Simulation summary

Calculations on Ta in place of one Pd atom 2.3 Å below the Pd(111) surface with r2SCAN+rVV10 on rescaled rev-vdW-DF2 geometries (remark: the same calculation in rev-vdW-DF2 missed its lab check on pure metals) yield a substitution energy E<sub>sub</sub> (Ta on the Pd site, elemental solid reference states) of -3.53 eV and a solute segregation energy (zero at the corresponding site 4.5 Å deep, negative where this site is more stable) of -0.30 eV.